DFT results

At the ωB97X-D3(BJ) level, the ligand redistribution MoO₂Cl₂(g) + SiF₄(g) → MoO₂ClF(g) + SiClF₃(g) shows a Mo-F bond length in the first product (bond formed by the reaction) of 1.84 Å, a MBO of the newly formed Mo–F bond in product 1 of 0.82, a first product's Hirshfeld charge on molybdenum of 0.99 e, a r(Si–Cl) for the bond formed in the second product of 2.00 Å, a Mayer bond index for the Si-Cl bond formed in the second product of 1.28 and a charge on the silicon centre in the second product by Hirshfeld partitioning of 0.59 e.